Computed values

crystal; space group; method; result
Ti3TeCl7; P3m1; r2SCAN+U+rVV10; "Ti-site μ_spin magnitude (incl. SOC) 0.86 μB; net spin moment μS from a spin-orbit calculation 3.00 μB per formula unit"
Fe2 Hf3 In3; P-62m; r2SCAN meta-GGA; "Hf-site μ_spin magnitude (incl. SOC) 0.28 μB; Fe-site μ_spin magnitude (incl. SOC) 2.09 μB; net spin moment μS from a spin-orbit calculation 2.60 μB per formula unit"
Ca7 Ir1 N6; Ibam; r2SCAN meta-GGA; Ir-site μ_spin magnitude (incl. SOC) 0.76 μB
Fe2PaF11; Ibam; r2SCAN+U; Fe-site μ_spin magnitude (incl. SOC) 4.08 μB
Cs2 Ir1 O4 Tl2; C2/m; r2SCAN+rVV10; "Ir-site μ_spin magnitude (incl. SOC) 1.08 μB; O-site μ_spin magnitude (incl. SOC) 0.24 μB"
H1 Se5 Sr2 U1; Cmc2_1; r2SCAN+rVV10; U-site μ_spin magnitude (incl. SOC) 1.18 μB
Mn1 Te3 V1; P2_1/m; r2SCAN+rVV10; "Mn-site μ_spin magnitude (incl. SOC) 4.01 μB; V-site μ_spin magnitude (incl. SOC) 2.19 μB; Te-site μ_spin magnitude (incl. SOC) 0.16 μB; net spin moment μS from a spin-orbit calculation 6.06 μB per formula unit"
Be2AmSi2O7; Pmn21; r2SCAN meta-GGA; "Am-site μ_spin magnitude (incl. SOC) 6.29 μB; net spin moment μS from a spin-orbit calculation 6.87 μB per formula unit"
Cs2 I6 Pu1; Fm-3m; r2SCAN+U; Pu-site μ_spin magnitude (incl. SOC) 4.12 μB
HfFeGa5; P4/mmm; r2SCAN meta-GGA; Fe-site μ_spin magnitude (incl. SOC) 1.73 μB
Mn2 Te8 V3; C2/m; r2SCAN+rVV10; "Mn-site μ_spin magnitude (incl. SOC) 4.04 μB; Te-site μ_spin magnitude (incl. SOC) 0.16 μB; net spin moment μS from a spin-orbit calculation 13.58 μB per formula unit"
VMoTe4; P-6m2; r2SCAN+rVV10; "V-site μ_spin magnitude (incl. SOC) 1.19 μB; net spin moment μS from a spin-orbit calculation 1.01 μB per formula unit"